Computed values

Calculations on rhombohedral Ni4 P3 Si1 (space group R3m) with the learned potential PET-OMATPES, at its own relaxed structure and not DFT's yield a relaxed volume (MLIP only) of 12.18 A^3/atom, an energy of formation from structural optimisation using only a machine-learning force field of -0.118 eV/atom and a ML-predicted energy above hull at the ML-relaxed geometry of 358 meV/atom.

With the learned potential PET-OMATPES, at its own relaxed structure and not DFT's, we obtain for trigonal C1 F2 Gd2 (space group P-3m1) a relaxed volume (MLIP only) of 15.38 A^3/atom, an energy of formation from structural optimisation using only a machine-learning force field of -2.611 eV/atom and a ML-predicted energy above hull at the ML-relaxed geometry of -90 meV/atom.

With the learned potential PET-MAD, at its own relaxed structure and not DFT's, we obtain for Cs2Mo4Se9 (space group R3m) a relaxed volume (MLIP only) of 26.92 A^3/atom, an energy of formation from structural optimisation using only a machine-learning force field of -0.822 eV/atom and a ML-predicted energy above hull at the ML-relaxed geometry of 72 meV/atom.

With a learned potential, which relaxed it where DFT didn't, we obtain for Sb2S3 (space group Pbcm) a relaxed volume (MLIP only) of 25.39 A^3/atom, an energy of formation from structural optimisation using only a machine-learning force field of -0.253 eV/atom and a ML-predicted energy above hull at the ML-relaxed geometry of 60 meV/atom.

Calculations on orthorhombic Hf1 Nb4 P1 Ti4 (space group Cmcm) with the learned potential PET-MAD, at its own relaxed structure and not DFT's yield a relaxed volume (MLIP only) of 17.34 A^3/atom, an energy of formation from structural optimisation using only a machine-learning force field of -0.351 eV/atom and a ML-predicted energy above hull at the ML-relaxed geometry of 28 meV/atom.

Calculations on triclinic O12 Si2 Sr2 Ti3 (space group P1) with a learned potential, which relaxed it where DFT didn't yield a relaxed volume (MLIP only) of 12.46 A^3/atom, an energy of formation from structural optimisation using only a machine-learning force field of -3.265 eV/atom and a ML-predicted energy above hull at the ML-relaxed geometry of 97 meV/atom.

Calculations on EuO3H5Cl (space group P21) with the learned potential PET-OMATPES, at its own relaxed structure and not DFT's yield a relaxed volume (MLIP only) of 11.57 A^3/atom, an energy of formation from structural optimisation using only a machine-learning force field of -1.493 eV/atom and a ML-predicted energy above hull at the ML-relaxed geometry of 43 meV/atom.

With a learned potential, which relaxed it where DFT didn't, we obtain for triclinic Gd2 Rb2 S2 Te3 (space group P-1) a relaxed volume (MLIP only) of 32.28 A^3/atom, an energy of formation from structural optimisation using only a machine-learning force field of -1.523 eV/atom and a ML-predicted energy above hull at the ML-relaxed geometry of 138 meV/atom.

Calculations on trigonal O9 Se1 Zr3 (space group P-3) with a learned potential, which relaxed it where DFT didn't yield a relaxed volume (MLIP only) of 14.19 A^3/atom, an energy of formation from structural optimisation using only a machine-learning force field of -2.815 eV/atom and a ML-predicted energy above hull at the ML-relaxed geometry of 34 meV/atom.

With a learned potential, which relaxed it where DFT didn't, we obtain for tetragonal As2 Hf5 Sb2 Ti3 (space group P-4m2) a relaxed volume (MLIP only) of 18.95 A^3/atom, an energy of formation from structural optimisation using only a machine-learning force field of -0.755 eV/atom and a ML-predicted energy above hull at the ML-relaxed geometry of 47 meV/atom.

With a learned potential, which relaxed it where DFT didn't, we obtain for orthorhombic Au1 Hg1 S2 Tl1 (space group Pnma) a relaxed volume (MLIP only) of 26.46 A^3/atom, an energy of formation from structural optimisation using only a machine-learning force field of -0.076 eV/atom and a ML-predicted energy above hull at the ML-relaxed geometry of 145 meV/atom.

With a learned potential, which relaxed it where DFT didn't, we obtain for Cs4CuHgO4 (space group C2/c) a relaxed volume (MLIP only) of 26.81 A^3/atom, an energy of formation from structural optimisation using only a machine-learning force field of -1.115 eV/atom and a ML-predicted energy above hull at the ML-relaxed geometry of 87 meV/atom.